Simulation summary

We ran r2SCAN+rVV10//rev-vdW-DF2 on the dissociation of adsorbed SiH$_3$Cl into adsorbed SiH$_2$Cl and H on CO-precovered Co/Si-terminated CoSi(100) (3.4 CO/nm²) (1.17 nm² cell) (remark: the same calculation in rev-vdW-DF2 missed its lab check on clean surfaces' barriers; the slab's lower magnetic state isn't used) and found that its reverse activation barrier from the separately adsorbed products is 0.59 eV and its E$_{TS}$ − E(gas-phase reactant) is -1.53 eV.

We ran r2SCAN+rVV10//rev-vdW-DF2 on the reaction BH3* + Cl* → BH2* + HCl* on Ir(111) precovered with 7.8 Cl per nm² (1.03 nm² cell) (remark: the same calculation in rev-vdW-DF2 missed its lab check on clean surfaces' barriers; the layer rearranges into a higher form than its reference, and a lower one may exist; an adsorbed state may be short-lived; the search may have missed a lower arrangement of the layer; further bonds break past the saddle) and found that its reverse activation barrier from the separately adsorbed products is 0.85 eV.

When the reaction SiH2I2* → SiHI2* + H* on Si-terminated tetragonal MoSi2(112) precovered with 5.6 I per nm² (1.24 nm² cell) is calculated with optB88-vdW//rev-vdW-DF2 (remark: the same calculation in rev-vdW-DF2 missed its lab check on clean surfaces' barriers; the surface itself rearranges; the layer rearranges into a higher form than its reference, and a lower one may exist; the barrier may be far too high, as the path may not begin at the reactant's lowest pose; the search may have missed a lower arrangement of the layer), the reverse activation barrier from the separately adsorbed products is 1.28 eV.